Simulation summary

1. Y3Mg7Pt4 (space group C2/m): r2SCAN meta-GGA unscreened Drude ħω_p 3.82 eV, lowest principal unscreened plasma frequency 3.05 eV, first (lowest) plasmon energy 12.36 eV, plasmonic figure of merit −ε′/ε″ at 633 nm 0.72, solar absorptivity of the opaque material 33 %, fraction of daylight transmitted by a 10-nm-thick film 34 %
2. Ca3In2Ga4 (space group C2/m): r2SCAN meta-GGA unscreened Drude ħω_p 3.37 eV, lowest principal unscreened plasma frequency 2.45 eV, first (lowest) plasmon energy 12.40 eV, solar absorptivity of the opaque material 43 %, fraction of daylight transmitted by a 10-nm-thick film 18 %, spectral width of the hyperbolic regime 0.00 eV